Computed values

With r2SCAN+rVV10, we obtain for OH adsorbed on clean zinc-blende ZnS(110) (coverage 0.82 × 10¹⁴ cm⁻², molecular state) (remark: the gap nearly closes, so it's sensitive to the cell and method) a d_min(O_ads-Zn_surf) of 2.00 angstrom, a minimum H-bond length, adsorbate O-H···S (H···acceptor distance) of 2.36 angstrom and a largest change in d(O–H) from the free to the adsorbed molecule of -0.003 angstrom.